α-quartz silica (space group P3221), Si-site Ge paired with a H interstitial (Ge_Si–H_i), charge +1, atom: Si with 4 O at 1.58 to 1.73 Å, 2.3 Å from the defect by r2SCAN ΔSCF (remark: such values missed their lab check; the frozen core may make Si's shifts 10 to 20% too large) → Si 2p core-electron binding energy shift (ΔCEBE) relative to the pristine lattice 1.59 eV, initial-state Si 2p binding-energy shift with respect to the pristine crystal 1.63 eV, final-state relaxation contribution to the Si 2p BE shift from the perfect-lattice value -0.04 eV
InGaZnO4 with an amorphous structure, O atom (bonded to 2 In and 1 Ga; to 3 In and 1 Ga without the defect; 3.30 Å from the defect) at interstitial H (charge -1; as a hydroxyl; nearest metals Zn at 2.4 Å, Ga at 2.7 Å, In at 2.8 Å, In at 2.9 Å and Zn at 3.3 Å) by r2SCAN (remark: not checked against measurements; a learned potential made the glass; metals trap two of the electrons, and in HSE06 such forms are almost never as stable as charge +1; includes a lasting rearrangement of the glass; without the cell's charged background, about 0.2 eV higher per unit of positive charge; with the core hole its sign may differ) → initial-state O 1s core-level binding energy shift relative to the O average in the defect-free film -0.49 eV, initial-state contribution to the O 1s binding energy shift, referenced to the same atom with no defect present -0.12 eV